- an antiparallel bilayer of boron phosphide midway between Ab Ba and Ab Cb stacking, sites lettered from the bottom, anions in capitals: LDA (remark: not checked against measurements) energy relative to Ab Ba stacking -20.14 meV per unit cell, perpendicular distance between facing atomic planes of neighbouring layers 3.739 Å